Computed values

compound	symmetry	method	energy of formation [eV/atom]	expt.
IrMnPtZn	P4mm	r²SCAN	-0.49	-
LaO6Sc3	P63/m	r²SCAN	-3.75	-
Cu2PO4	I-42m	r²SCAN	-1.52	-
BBe4Ni5	P4/m	r²SCAN	-0.38	-
calcium difluoride	Fddd	GGA-PBE	-3.62	CaF2 (fluorite, Fm-3m): formation enthalpy -1219.6 kJ/mol (298.15 K)
Mg3Tc2H15	R3	r²SCAN	-0.12	-
MoSi4V	P4/mmm	r²SCAN	-0.43	-
CuMnO5P	C2/c	r2SCAN+U	-1.95	-